DFT results

compound	symmetry	theory	remark	ΔH_f [eV per atom]	experiment
FePdOSe	Pm	LDA	-	-0.56	-
ilmenite cadmium metatitanate	-	SevenNet-0 (machine-learned potential)	-	-2.31	formation enthalpy -1186.6 kJ/mol (hexagonal, 298 K)
Tl2Al2SSe3	P3m1	PET-OMAD-S+D3(BJ) (machine-learned potential)	-	-0.38	-
Zn2Cl3Br	P-6m2	PET-OMAD-S+D3(BJ) (machine-learned potential)	-	-0.91	-
AlBN2	P-6m2	vdW-DF-C09	doubtful: it relaxed to a cell whose proportions differ from the given one's by over 8%	-0.69	-
Hg3CdS2Te2	P4/mmm	GGA-PBE	-	-0.02	-
Ni3Cu4	C2/m	PET-OMat-S (machine-learned potential)	-	0.02	-
MoCr2Sn6	C222	SevenNet-l3i5 (machine-learned potential)	-	0.33	-
Na2LiBiO4	P-6m2	SevenNet-l3i5 (machine-learned potential)	-	-1.11	-
BiS3	R3m	GGA-PBEsol	-	0.15	-
YIn2GaN4	I4/mmm	GGA-PBEsol	doubtful: it includes the strain energy of another functional's geometry	-0.36	-
Pt4CoAl3	P3m1	r²SCAN	doubtful: it includes the strain energy of another functional's geometry	-0.56	-
MgZn3S4	Cm	GGA-PBE	-	-0.95	-
MgCdZn4O6	P3m1	PW91	doubtful: it includes the strain energy of another functional's geometry	-1.58	-
Rb2Mn3Ge5O14	P1	PBE+U	-	-2.11	-
GeBi2S2Te2	Imm2	LDA	doubtful: it includes the strain energy of another functional's geometry	-0.15	-